Calculated properties

[PBEsol on HSE06 geometries] monoclinic hafnium dioxide (space group P2₁/c, No. 14), Rhᵢ, charge 0, spin 1/2, about C1 symmetry, nucleus: O with 3 Hf at 2.10 to 2.14 Å and 1 Rh at 2.22 Å, 2.22 Å from the atom with the most spin (remark: this charge is never the stable one; the sign means little, as η is near 1): quadrupole coupling eQVzz/h of ¹⁷O = 2.50 MHz
[GGA-PBEsol] ruthenium monoaluminide (RuAl) (space group Pm3̄m, No. 221), random distribution of Rh on the Ru sublattice, 6.1 defects per 100 lattice sites, i.e. 12% of the Ru sublattice: typical distance from Rh to the nearest Rh = 3.79 Å, typical distance from Rh to the nearest Ru = 2.97 Å, typical distance from Rh to the nearest Al = 2.58 Å, typical distance from Ru to the nearest Ru = 2.97 Å, typical distance from Ru to the nearest Al = 2.57 Å, typical distance from Al to the nearest Al = 2.96 Å
[r2SCAN on r2SCAN+rVV10 geometries] cubic GaN (100) slab model (rock salt, Fm-3m, 8 cation layers, no substrate), (2×2) surface cell of 36 Å², 2 H₂O adsorbed per side (remark: the same calculation in r2SCAN+rVV10 missed its lab check; it may have no barrier to the lower form; only metastable): surface energy (mean of both faces, relative to the crystal and free H2O at 0 K) = -1.43 J/m², energy change from the bare film (per H2O taken up, negative if favorable) = -2.796 eV
[optB88-vdW//rev-vdW-DF2] the reaction SiF4* → SiF3* + F* on Si/Ti-terminated C54-TiSi2(131) (axes a < b < c) (remark: the same calculation in rev-vdW-DF2 missed its lab check; DFT didn't follow the whole path): activation barrier from the adsorbed reactant = 0.20 eV, energy of the transition state relative to the gas-phase reactant = -0.39 eV
[LAK on r2SCAN geometries] amorphous phase of In-Ga-Zn-O with 1:3:6 cation stoichiometry, Zn atom (bonded to 4 O; 3.30 Å from the defect) at an O vacancy with one H 3.6 Å away (charge -1; as H on metal; the missing O was bonded to 4 Zn; the metals nearest to the vacant site are Zn at 1.6 Å, In at 1.6 Å, Zn at 1.9 Å, Zn at 3.3 Å and Zn at 3.5 Å) (remark: such values missed their lab check; a learned potential made the glass; metals trap two of the electrons, and in HSE06 such forms are almost never as stable as charge +1): quadrupole coupling C_Q of ⁶⁷Zn = -14.9 MHz
[LAK on r2SCAN geometries] amorphous In-Ga-Zn oxide (In:Ga:Zn = 1:2:1), O atom (bonded to 2 In, 1 Ga and 1 Zn; 2.66 Å from the defect) at an O vacancy (charge +2; the missing O was bonded to 1 In and 2 Ga; nearest metals In at 2.4 Å, Ga at 2.4 Å, Zn at 2.7 Å, Zn at 2.8 Å and Zn at 3.0 Å) (remark: such values missed their lab check; a learned potential made the glass): quadrupole coupling C_Q of ¹⁷O = 2.49 MHz
[binary-encounter-Bethe (BEB) theory on G0W0 levels//ωB97X-D3(BJ)] gaseous P(OH)2, name: dihydroxophosphorus (remark: not checked against measurements): electron energy at the peak of the ionization cross section = 80 eV
[rev-vdW-DF2//r2SCAN+rVV10] initially bare Cu(100), after adsorbing 23.7 F per nm², removal of one surface atom as CuF(g), 1.01 nm² cell (remark: not checked against measurements; a rebuilt layer, which a real surface needn't reach; an upper bound): removal energy (at the easiest site found, with any ligands taken from the surface) = 2.77 eV
[LC-ωPBE-D3(BJ)/SMD//B3LYP-D4] the aqueous cleavage of the Sn-O bond of Sn(CH3)2(OH)-OSn(OH)2CH3 (a cluster model of a tin-oxo resist) by HF, 3 further explicit waters, etchant at 1 mol/L, a path on which the metal first binds the new group (remark: this method missed its lab check; includes the metal's uptake of water; the metal may hold too few waters; forms with a further bridge, which can be much lower, were left out): Gibbs energy of the reactant complex relative to the separated reactants (25 °C) = -15.3 kJ/mol, Gibbs energy of the first transition state relative to the separated reactants (Sn-F forms and 3 H transfers, 25 °C) = 1.1 kJ/mol, Gibbs energy of the first intermediate relative to the separated reactants (with the bond whole and a new group other than water on the metal, 25 °C) = -29.0 kJ/mol, Gibbs energy of the second transition state relative to the separated reactants (2 H transfers, 25 °C) = -7.6 kJ/mol, Gibbs energy of the second intermediate relative to the separated reactants (with the bond whole and a new group other than water on the metal, 25 °C) = -32.7 kJ/mol, Gibbs energy of the product complex relative to the separated reactants (25 °C) = -19.3 kJ/mol
[r2SCAN+rVV10] Ir(111), with a quarter layer of O in fcc hollows (2×2), band of the bend of CH bonded to two C and Ru (mixed with the C-C stretch of CH bonded to two C and Ru; the 4th highest in wavenumber of 6 such; 6 modes per cell) at the reacting site after the step Ru(EtCp)2 → C14H17Ru* + H* (Ru(EtCp)2 dissociates at a C-H bond of an ethyl's CH3), 1.0 nm² cell (remark: not checked against measurements; the product may have lower forms): infrared intensity (per cell, field normal to the surface) = 2.9 km/mol
[DD-r2SCAN] carbon (C) (space group Fd3̄m, No. 227), Pt(C), spin state with total moment 1 μB for defect charge +1 and 0 μB for defect charge 0 (remark: the spin is unsure): transition level above valence band (+1/0) = 2.63 eV, transition level below conduction band (+1/0) = 2.96 eV
[PBEsol on HSE06 geometries] monoclinic zirconium oxide, (Al(Zr) + Hᵢ) complex, charge -1, spin 1/2, about C1 symmetry, nucleus: Zr with 7 O at 2.03 to 2.31 Å, 3.92 Å from the atom with the most spin (remark: hardly checked against measurements for such a metal; this charge is never the stable one; much of the isotropic part may be the PAW potential's error; the isotropic part is numerically unsure by about 3 MHz; the orbital term is left out, and may be large; the isotropic part lacks core polarization): isotropic ⁹¹Zr hyperfine coupling a = 7.02 MHz
[HSE06//r2SCAN+rVV10] F/NH-terminated β-Si₃N₄(0001) surface (6.0 F and 6.0 NH per nm²) after replacement of 2.0 N atoms per nm² with 3 F each, reaction N(surface) + 3 HF(g) → 3 F(surface) + NH3(g), cell area 1.50 nm² (remark: not checked against measurements; a rebuilt layer, which a real surface needn't reach): mean reaction energy (from 1.3 per nm² up to this coverage) = -2.27 eV
[HSE06 on r2SCAN geometries] amorphous phase of In-Ga-Zn-O with 5:1:3 cation stoichiometry, O atom (bonded to 3 In and 1 Zn; 3.84 Å from the defect) at interstitial H (charge +1; as a hydroxyl; nearest metals Zn at 2.4 Å, Zn at 2.5 Å, Zn at 2.5 Å, In at 2.6 Å and In at 2.7 Å) (remark: such values missed their lab check; a learned potential made the glass; the structure isn't a minimum in HSE06; includes a lasting rearrangement of the glass): quadrupole coupling C_Q of ¹⁷O = -2.86 MHz
[r2SCAN+rVV10] Ge(100)-(2×1), with one Br on each dimer atom, etch step (*Ge)2(*GeBr)GeBr + F(g) → (*Ge)2GeBrF + *GeBr• (F• breaking the Ge-Ge dimer bond), 1.28 nm² cell: length of the new Ge-F bond in the product = 1.76 Å
[DD-r2SCAN] α-quartz germanium oxide (space group P3₁21, No. 152), Hf(Ge), spin state with total moment 1 μB for defect charge +1 and 0 μB for defect charge 0 (remark: the carrier changes its orbital on the way; such barriers missed their lab check, and real ones can be far lower): Marcus capture barrier (hole capture at charge 0) = 0.00 eV